{"compound": "MgCd2SeTe2", "space_group": "P1", "system": "I_Se (next to 2 Cd and 2 Mg), 1/6 substitution", "method": "TM", "remark": "doubtful: it includes the strain energy of another functional's geometry", "substitution energy [eV]": 1.31}
{"compound": "Sc4In3N7", "space_group": "R3", "system": "O_N (site 2 of 3), 1/14 substitution", "method": "r2SCAN", "substitution energy [eV]": -1.95}
{"compound": "orthorhombic perovskite ScAlO3", "system": "Mo_Al, 1/8 substitution", "method": "LDA", "remark": "doubtful: it includes the strain energy of another functional's geometry", "substitution energy [eV]": 5.61}
{"compound": "Zr3Pd4", "space_group": "R-3", "system": "Ni_Pd (site 2 of 3), 1/16 substitution", "method": "BEEF-vdW", "substitution energy [eV]": 0.80}